DFT results

Q: What does r²SCAN give for Pt on C's site in C in Fd-3m (net spin 2 μB at charge 0 and 3 μB at charge -1, in a metastable form at charge 0)?
A: The mass-weighted displacement ΔQ between the charge states (0/-1) is 1.10 amu^½ Å and the largest displacement of an atom between the charge states (0/-1) is 0.09 Å.

Task: estimate the HSE result for a nearest-neighbor C_i–N_i pair in diamond cubic Si in Fd-3m (total magnetization (μB): 1 for q = 0, 0 for q = -1).
Answer: mass-weighted displacement ΔQ between the charge states (0/-1) 0.76 amu^½ Å and largest displacement of an atom between the charge states (0/-1) 0.05 Å